1. HZO (HfZrO4) (space group Pmmn, No. 59), (100)-oriented surface, 5.4 Å thick film: PET-OMAD-S (machine-learned potential) E_surf 1.84 J m⁻²
2. Co3ZnSi5 (11-20) surface (space group P3m1, No. 156), 7.6 Å thick film: PBE E_surf 1.54 J m⁻²
3. TiPtSi (001) surface (space group Pnma, No. 62), 11.0 Å thick film: r2SCAN+SOC (remark: doubtful: it includes the strain energy of another functional's geometry) E_surf 2.41 J m⁻²
4. AgCuSn (space group I4/mmm), (100) surface, 6.2 Å film: LDA (remark: doubtful: it includes the strain energy of another functional's geometry) E_surf 1.21 J m⁻²